Computed values

r2SCAN+rVV10 gives BeGeBr₄ [Cmcm, no. 63] an atomic volume of 29 Å^3/atom.
DFT (r2SCAN) predicts that YSc₂Au₆ [C2/m, no. 12] has an avg. Bader vol. (Y) of 13.6 Å³, an avg. Bader vol. (Sc) of 10.7 Å³ and an avg. Bader vol. (Au) of 23.2 Å³.
DFT (r2SCAN) gives Nb2Co2Pd [P4/mbm] a magnetization M of 0.0 μB per atom.
DFT (r2SCAN) gives Rh₄CuGa₅ [P4/mmm, no. 123] a plasma energy ħω_p of 4.14 eV, a root mean square (RMS) electron velocity on the Fermi surface of 5.77 ×10⁵ m/s, a ρ_0 × λ of 18.3 ×10⁻¹⁶ Ω m², a minimum plasma frequency of 4.07 eV, a Drude plasma energy (maximum over directions) of 4.18 eV and a ρ × λ (best axis) of 17.9 ×10⁻¹⁶ Ω m².
DFT (r2SCAN) predicts that YGa₂ [P6/mmm, no. 191] (remark: metallic, and in good metals electrons carry most of the heat) has an electronic part of the thermal conductivity at 300 K derived from the electrical resistivity via the W–F law of 26 W/(m K), a Pugh's ductility index (B/G) of 1.30, a speed of sound (longitudinal) of 5.24 km/s, a shear-wave speed c_s of 3.23 km/s, an average speed of sound of 3.57 km/s, a Debye characteristic temperature of 386 K and a lower limit of lattice thermal conductivity of 0.86 W/(m K).
DFT (r2SCAN) predicts that Zr₂AgIn [P4/mmm, no. 123] has a heat of formation of -0.2 eV atom⁻¹.
DFT (r2SCAN) predicts that WCrRh₆ [P-6m2, no. 187] has a magnetization M of 0.0 μB per atom.
DFT (r2SCAN) predicts that V₄GeSiN₂ [P-6m2, no. 187] has a real part of the relative permittivity at 633 nm of -5.7 and an optical dielectric constant (imaginary part, 633 nm) of 16.
r2SCAN+rVV10 gives La₆P₃TeS₂ [C2/m, no. 12] a C44 of 76.6 GPa, a C55 of 35.8 GPa, a C66 of 30.7 GPa, a C15 of 22.2 GPa, a C25 of -11.4 GPa and a C35 of -8.8 GPa.
hybrid DFT (HSE06) gives FeV3S6 [P6322] a calculated direct band gap of 0.77 eV.
r2SCAN+rVV10 gives Cs₅Nb₂S₄Br₉ [Immm, no. 71] a ΔE(VB1–VB2) of 0.75 eV.
DFT (r2SCAN) predicts that YCu₂F₈ [I422, no. 97] has an Y 4d PDOS at E_F (states/eV/Y atom) of 0.062, a Cu 3d PDOS at E_F (states/eV/Cu atom) of 1.51 and a F 2p PDOS at E_F (states/eV/F atom) of 0.41.